Computed values

Formula; Space group; Case; Method; Relaxation volume in a 240-site supercell [Å3]; Shortest defect–Cu distance [angstrom]; Q_Bader(W), defect atom [e]
monoclinic Cu-Al compound CuAl; C2/m, no. 12; W_Al, Al 2d site, unit cell with β = 125°; r2SCAN meta-GGA; 5.6; 2.47; -1.11